DFT results

formula, symmetry, system, method, remark, result
Zn2SnSiAs4, I-42m, -, DFT-r2SCAN, -, volume per atom 23.2 A^3/atom
monoclinic Mn2Fe3Co2, "C2/m, #12", -, MACE-MPA-0 (machine-learned potential), -, lowest optical phonon frequency at Γ (imaginary shown as negative) 95.91 cm-1
Ca4LaSe5, -, "(001) film, ~15 Å thick ({100} of the parent cubic lattice), outermost Ca replaced by Sr", HSEsol+SOC, -, mean density of states in a window of roughly ±0.2 eV centred on E_F 0.127 states/eV per atom
rhombohedral SrRhZnIn(11-20) slab, "R3m, #160", slab thickness = 4.4 Å, DFT-r2SCAN, -, work function Φ 3.13 eV
Cr2GaC MAX phase, "P63/mmc, #194", -, DFT-HSE06, -, mean density of states in a window of roughly ±0.4 eV centred on E_F 0.347 states/eV per atom
trigonal In2Ga2SSe3, "P3m1, #156", "neutral gallium monovacancy (V_Ga) (site 1 of 2), 32-atom supercell", r2SCAN+D3(BJ), -, total spin magnetic moment of the cell 1 Bohr magnetons; maximum site-projected spin moment 0.100 Bohr magnetons
tetragonal Cu2CdSnBi2, "P-4m2, #115", -, MS-PBEl, doubtful, mean density of states in a window of roughly ±0.4 eV centred on E_F 0.341 states/eV per atom; energy relative to the composition-weighted average of CuSnBi and CuCdBi in their F-43m forms 7.560 meV/atom
monoclinic HfTi2Ni2Si3, "Pm, #6", "copper-for-nickel substitution (Cu_Ni) (5-fold site), substitution level 1/8", r2SCAN-L, -, mean density of states in a window of roughly ±0.4 eV centred on E_F 0.810 states/eV per atom